{"formula": "CaFeCoAs2", "sg": "I-4m2", "xc": "r2SCAN meta-GGA", "density of states within about 0.2 eV of the Fermi level [states/eV per atom]": 0.463}
{"formula": "Si5C3", "sg": "Pm", "case": "+1% uniaxial strain along [100]", "xc": "AM05", "density of states within about 0.2 eV of the Fermi level [states/eV per atom]": 0.138}
{"formula": "trigonal TaNbCN", "sg": "P3m1", "case": "ε_[0001] = +2.4%, uniaxial", "xc": "PW91", "density of states within about 0.2 eV of the Fermi level [states/eV per atom]": 0.536, "mean Fermi velocity [10⁵ m/s]": 3.639}
{"formula": "hexagonal MgIn2SnO6", "sg": "P-6m2", "xc": "GGA-PBEsol", "remark": "doubtful", "density of states within about 0.2 eV of the Fermi level [states/eV per atom]": 0.033}